Calculated properties

Q: What does r2SCAN give for an O atom (bonded to 1 In, 1 Ga and 2 Zn; 3.39 Å from the defect) at an O vacancy (charge 0; the missing O was bonded to 2 In and 1 Ga; nearest metals In at 1.5 Å, In at 2.0 Å, Ga at 2.9 Å, Ga at 3.2 Å and In at 3.2 Å) in low-density amorphous InGaZnO4 (5.53 g/cm³) (remark: such values missed their lab check; a learned potential made the glass)?
A: The quadrupole coupling C_Q of ¹⁷O is 2.71 MHz and the field-gradient asymmetry η is 0.80.